Calculated properties

Cr3GaC [Cmcm] | r2SCAN with spin–orbit coupling | magnetocrystalline anisotropy energy per unit volume: 0.60 MJ/m³ | magnetic anisotropy energy (MAE): 0.074 meV per magnetic atom
C12H7Cl4NO2S [P-1] | HSE06 | theoretical Eg^dir: 4.04 eV | theoretical SOC-corrected band gap: 4.00 eV
intermetallic YFe [P63/mmc] | r2SCAN+rVV10 | 4d orbital population per Y atom (occupied states): 2.0 | band center ε_4d − EF of occupied Y states: -1.53 eV | 3d orbital population per Fe atom (occupied states): 6.9 | band center ε_3d − EF of occupied Fe states: -1.92 eV
C14H16F5N3O [P-1] | r2SCAN+rVV10 | average QTAIM atomic volume of C: 8.2 Å³ | average QTAIM atomic volume of H: 6.8 Å³ | average QTAIM atomic volume of O: 12.0 Å³ | average QTAIM atomic volume of N: 13.7 Å³ | average QTAIM atomic volume of F: 15.8 Å³
intermetallic Zr2Cu7 [C2/m] | r²SCAN | theoretical band gap: 0.0 eV
intermetallic La2Ag2In3 [C2/m] | r²SCAN | reflectivity at 450 nm: 51 % | reflectivity at 550 nm: 58 % | reflectivity at 633 nm: 59 % | reflectivity at 650 nm: 59 %
thallium indium gallium selenide TlIn2GaSe4 [I222] | r2SCAN+rVV10 | 6s orbital population per Tl atom (occupied states): 1.8 | centre of gravity of the occupied Tl 6s states with respect to the top of the valence band: -5.00 eV | 6p orbital population per Tl atom (occupied states): 1.0 | 5s orbital population per In atom (occupied states): 1.4 | centre of gravity of the occupied In 5s states with respect to the top of the valence band: -4.38 eV | 5p orbital population per In atom (occupied states): 1.3
yttrium nickel silicide YNi2Si2 [I4/mmm] | r²SCAN | modulus of rigidity (G): 78.4 GPa | E: 199 GPa | Poisson coefficient: 0.27 | crystal density: 5.89 g/cc | bulk modulus of elasticity: 146 GPa | universal elastic anisotropy (AU): 0.19